Er₆Ni₂Ga in Immm / r²SCAN / width of the hyperbolic frequency range 0.00 eV / interband ε2 averaged over 800–2500 nm 39
La₂Zn₄GaSi₃ in P4̄m2 / r²SCAN / principal component of the electric field gradient at the lanthanum site 4.77 ×10²¹ V/m² / EFG asymmetry parameter η at the La site 0.37 / La quadrupolar coupling constant CQ (absolute value) 23.8 MHz / highest NQR transition frequency for La 5.02 MHz / principal component of the electric field gradient at the gallium site -9.74 ×10²¹ V/m² / EFG asymmetry parameter η at the Ga site 0.00
Ni2In-type CaH₂ in P6₃/mmc / HSE / calculated minimum vertical gap between the valence and conduction bands 3.44 eV / calculated Eg^SOC 1.50 eV
BaInNbO₅ in C2/c / r²SCAN (remark: elastically unstable) / elastic tensor component C11 133 GPa / elastic tensor component C12 69.2 GPa / elastic tensor component C13 72.2 GPa / elastic tensor component C22 187 GPa / elastic tensor component C23 83.9 GPa / elastic tensor component C33 212 GPa
Al₃AsSe₃ in Cm / r²SCAN with spin–orbit coupling / SOC-induced valence-band spin splitting 0.00 meV / conduction-band spin splitting 0.00 meV
Cs₂MoCl₆ in Fm3̄m / r²SCAN+U+rVV10 / saturation magnetic polarisation Js 0.088 T
Ti2TaNb in P4/mmm / r²SCAN / plasma energy ħω_p 5.28 eV / root-mean-square Fermi velocity 4.07 ×10⁵ m/s / λ × ρ0 7.42 ×10⁻¹⁶ Ω m² / plasma frequency along the direction where it is lowest 5.26 eV / largest principal plasma frequency 5.29 eV / ρλ along the most favorable axis 7.39 ×10⁻¹⁶ Ω m²
SrSiN₂ in C2/c / r²SCAN / effective mass of holes at 2° to the bc-plane normal 3.0 m₀ / hole effective mass along the b axis 3.2 m₀ / mh* (2° from c) 11 m₀
MgAl₃ in Pm3̄m / r²SCAN / number of electrons in occupied 3p states per Al atom 2.4 / occupied Al 3p band center relative to the Fermi level -3.82 eV
Na4CoIr3S8 in R-3m / HSE / calculated Eg^SOC 1.64 eV
AcI3 in P63/m / r²SCAN with spin–orbit coupling / SOC-induced valence-band spin splitting 0.00 meV / valence-band spin-splitting constant 0.00 eV Å / conduction-band spin splitting 0.00 meV / coefficient α of the linear-in-k spin splitting in the conduction band 0.00 eV Å
Y8Ti in I4/mmm / r²SCAN / V/N 31.6 A^3/atom
Y₃CoRh in P2₁/m / r²SCAN / electronic DOS at the Fermi energy 0.68 per eV per atom
Ba₂Au₄Ga₃Al in P4̄m2 / r²SCAN / absorptive part of the interband relative permittivity at 3 eV 6.5 / absorptive part of the interband relative permittivity at 5 eV 6.0
Mg5Te4S in I-4m2 / r²SCAN+rVV10 / electron effective mass m* 0.31 m₀
BiSbTeO6 in P-31c / r²SCAN shifted to the HSE06 gap with spin–orbit coupling / refractive index at 589 nm (E ⊥ c) 2.76 / index of refraction along c at a wavelength of 589 nm 2.87